DFT results

When monoclinic C14H8N2 [P21] (at 3 gigapascals) is calculated with rVV10 (remark: doubtful: this method may have relaxed the cell to another structure than the given one), the effective mass of electrons is 2.08 m₀.